Crystal  Symmetry  Method  Remark  Formation energy from the elements [eV per atom]  measured
tungsten hemicarbide (W2C)  P-31m  WC  doubtful: it includes the strain energy of another functional's geometry  -0.07  W2C (P-3m1): formation enthalpy = -26.4 kJ/mol (298 K)